[r2SCAN meta-GGA] Mg6Se2TeS3 in P1: formation energy from the elements = -1.48 eV per atom
[r2SCAN meta-GGA] V₃Mo₅ in Im3̄m, No. 229: near-Fermi-level density of states (DOS, window half-width ≈ 0.2 eV) = 0.520 states/eV per atom
[MACE-MPA-0 (machine-learned potential)] CaRh2O6 in P-31m: arithmetic mean of the Voigt and Reuss shear moduli = 37.16 GPa, E_Hill = 98.31 GPa, elastic tensor component C11 = 197.6 GPa, elastic tensor component C12 = 91.18 GPa, elastic tensor component C13 = 68.52 GPa, elastic tensor component C33 = 83.60 GPa
[HSE06 hybrid DFT] RbInSe in P2₁/m, No. 11: mean atomic volume = 33.9 A^3/atom